* Na2RbFrOBr2 [I4mm]: DFT-PBEsol G_VRH 6.71 GPa, aggregate Young's modulus Y (VRH) 17.36 GPa, C11 34.82 GPa, C12 21.34 GPa, C13 5.54 GPa, C33 13.84 GPa
* ZnCd5SeS3Te2 [Cm]: CAM-B3LYP E_mix (ref. Cd5ZnSe4Te2 and Cd5ZnS4Te2, both Cm) -0.356 meV/atom
* V4MoSc [F-43m]: DFT-HSE06 DOS near E_F (about ±0.2 eV) 1.524 states/eV per atom
* Bi2Au2O2SSe [P4mm]: rev-vdW-DF2 (remark: doubtful: the gap is so narrow that the bands may be crossed or inverted) theoretical minimum vertical band gap 0.378 eV